Computed values

With r²SCAN, we obtain for Ba$_4$O$_3$ (Pm$\bar{3}$m, no. 221) a shear modulus of 31 GPa and a Young's modulus of 78 GPa.
Calculations on Mg$_6$TiO$_8$ (Fm$\bar{3}$m, no. 225) with r²SCAN+rVV10 yield a shear modulus of 112 GPa and a Young's modulus of 268 GPa.
Calculations on LiCu2As2 (C2/m) with r²SCAN yield a shear modulus of 29 GPa and a Young's modulus of 78 GPa.
With r²SCAN+U+rVV10, we obtain for mcbirneyite (Cu$_3$V$_2$O$_8$) a shear modulus of 37 GPa and a Young's modulus of 96 GPa.
With r²SCAN, we obtain for Ni$_8$Ge (I4/mmm, no. 139) a shear modulus of 91 GPa and a Young's modulus of 238 GPa.
Calculations on ε1-Cu3Ge (Pmmn) with r²SCAN yield a shear modulus of 52 GPa and a Young's modulus of 139 GPa.
With r²SCAN, we obtain for Al31TaO48 (R3) a shear modulus of 141 GPa and a Young's modulus of 356 GPa.
Calculations on Ag$_3$O$_4$ (P2$_1$/c, no. 14) with r²SCAN yield a shear modulus of 30 GPa and a Young's modulus of 79 GPa.
With GGA-PBEsol, we obtain for ordered Hf$_{0.8}$Zr$_{0.2}$C (I4/m, no. 87) a shear modulus of 186 GPa and a Young's modulus of 445 GPa.
With r²SCAN+rVV10, we obtain for BiNi$_2$InO$_6$ (R3, no. 146) a shear modulus of 73 GPa and a Young's modulus of 191 GPa.
With r²SCAN+rVV10, we obtain for PaB$_{12}$ (Fm$\bar{3}$m, no. 225) a shear modulus of 233 GPa and a Young's modulus of 533 GPa.
Calculations on LiCaSb (Pnma, no. 62) with r²SCAN yield a shear modulus of 29 GPa and a Young's modulus of 70 GPa.
With r²SCAN, we obtain for SrCa$_7$Zr$_{12}$O$_{32}$ (Cm, no. 8) a shear modulus of 51 GPa and a Young's modulus of 135 GPa.
With r²SCAN, we obtain for Mn2V3O8 (P63mc) a shear modulus of 52 GPa and a Young's modulus of 139 GPa.
Calculations on MoMn$_8$Ni$_9$Al$_{18}$ (C2/m, no. 12) with r²SCAN yield a shear modulus of 80 GPa and a Young's modulus of 200 GPa.
With r²SCAN, we obtain for ZrMoMn (Imma) a shear modulus of 65 GPa and a Young's modulus of 171 GPa.
Calculations on ScZrBi (I4/mmm) with r²SCAN+rVV10 yield a shear modulus of 36 GPa and a Young's modulus of 95 GPa.
With r²SCAN, we obtain for Ho$_3$Pd$_7$Si$_4$ (C2/m, no. 12) a shear modulus of 59 GPa and a Young's modulus of 156 GPa.
Calculations on YGa2 (P6/mmm) with GGA-PBEsol yield a shear modulus of 60 GPa and a Young's modulus of 144 GPa.
With r²SCAN, we obtain for Ru$_2$Ir (Cmcm, no. 63) a shear modulus of 190 GPa and a Young's modulus of 485 GPa.
Calculations on BiS$_2$ (C2/m, no. 12) with r²SCAN+D4 yield a shear modulus of 19 GPa and a Young's modulus of 49 GPa.
With r²SCAN, we obtain for FeSb2O6 (P42/mnm) a shear modulus of 97 GPa and a Young's modulus of 250 GPa.
Calculations on Ni2ScSbO6 (R3) with r²SCAN+U+rVV10 yield a shear modulus of 92 GPa and a Young's modulus of 240 GPa.
With r²SCAN+U+rVV10, we obtain for CuMnCl$_3$ (R$\bar{3}$, no. 148) a shear modulus of 13 GPa and a Young's modulus of 33 GPa.
With r²SCAN+rVV10, we obtain for Ga$_3$Se$_4$ (R$\bar{3}$m, no. 166) a shear modulus of 22 GPa and a Young's modulus of 57 GPa.
With r²SCAN+rVV10, we obtain for VCd$_{16}$Sn$_{15}$As$_{24}$P$_8$ (P1, no. 1) a shear modulus of 26 GPa and a Young's modulus of 68 GPa.
With r²SCAN, we obtain for ordered Ta$_{0.5}$Nb$_{1.5}$Se (P4mm, no. 99) a shear modulus of 39 GPa and a Young's modulus of 97 GPa.
With r²SCAN, we obtain for tetragonal Mn$_3$Ge a shear modulus of 84 GPa and a Young's modulus of 204 GPa.
With r²SCAN, we obtain for Ti$_2$TlC (P6$_3$/mmc, no. 194) a shear modulus of 97 GPa and a Young's modulus of 234 GPa.
With r²SCAN, we obtain for Zr$_5$Sn$_2$C$_3$ (R$\bar{3}$m, no. 166) a shear modulus of 101 GPa and a Young's modulus of 248 GPa.
With r²SCAN+rVV10, we obtain for Mg3Ag2Hg (P-3m1) a shear modulus of 29 GPa and a Young's modulus of 77 GPa.
With r²SCAN, we obtain for LiCo$_2$Ga (I4/mmm, no. 139) a shear modulus of 68 GPa and a Young's modulus of 172 GPa.